DFT results

DFT (PBEsol) run on LiBiTiSnO6 (space group R3), +2.25% uniaxial strain along [11-20], other dimensions held finished: average electron effective mass = 3.32 m0
DFT (PBEsol) run on ordered Ge1.5Si1.5N4 (space group No. 174), (0001) in-plane biaxial strain of -2% finished: average electron effective mass = 0.39 m0
DFT (PBEsol) run on MgAl2H8, sheet finished: average electron effective mass = 0.40 m0
GLLB-SC run on ordered Sc0.25Al0.75N (space group No. 12), lattice parameters set to GaAl3N4 values finished: average electron effective mass = 0.75 m0
DFT (LDA) run on cubic perovskite CsCaBr3 (space group Pm-3m) finished: average electron effective mass = 0.32 m0
DFT (PBEsol) run on CsLiO (space group No. 63) finished: average electron effective mass = 0.44 m0
DFT (LDA) run on MgCd2Zn3O6 (space group Cm), +3.6% biaxial strain in the (100) plane finished: average electron effective mass = 0.10 m0
DFT (PBE) run on Ba2SrZr3O9 (space group No. 65) finished: average electron effective mass = 0.47 m0
DFT (LDA) run on ordered GeTe0.5Se0.5, free-standing 2D crystal finished: average electron effective mass = 0.11 m0
DFT (PBE) run on Pb2SnHfO6 (space group No. 160), -1.5% [11-20] uniaxial strain finished: average electron effective mass = 0.36 m0
TASK run on ordered MoSe0.5Te1.5 (space group No. 164), P-3m1-ordered, unlike-pair fraction 20% finished: average electron effective mass = 0.85 m0
WC run on ScInGa2O6 (space group No. 156) finished: average electron effective mass = 0.24 m0
PBE+D3(BJ) run on ZnCdSeTe (space group No. 25) finished: average electron effective mass = 0.07 m0
DFT (PBE) run on LaScSi2O7 (space group No. 5) finished: average electron effective mass = 2.47 m0
DFT (PBEsol) run on In6P5As (space group No. 21) finished: average electron effective mass = 0.03 m0
DFT (PBEsol) run on GaAl2P3 (space group I-4m2) (remark: doubtful) finished: average electron effective mass = 0.33 m0
DFT (PBE) run on Na2TaNbO6 (space group No. 146) finished: average electron effective mass = 0.64 m0
PBE+D3(BJ) run on ordered W0.25Mo0.75S2 (space group No. 44), +1.5% [100] uniaxial strain (remark: doubtful) finished: average electron effective mass = 0.61 m0
TPSS run on YAl5N6 (space group No. 12) finished: average electron effective mass = 0.38 m0
DFT (LDA) run on Ga4TeSe2S (space group No. 156) finished: average electron effective mass = 0.11 m0
DFT (PBE) run on Sr2ZrSnO6 (space group No. 87), (110) in-plane biaxial strain of +1% (remark: doubtful) finished: average electron effective mass = 0.46 m0
vdW-DF-cx run on SnGe2SiO8 (space group No. 35), (001) biaxial strain, ε∥ = +2%, ε⊥ = 0 finished: average electron effective mass = 0.20 m0
DFT (PBEsol) run on Ba2ZrPbO6 (space group No. 123) finished: average electron effective mass = 0.20 m0
DFT (PBE) run on GeSi2 (space group No. 119), -2% [001] uniaxial strain finished: average electron effective mass = 0.27 m0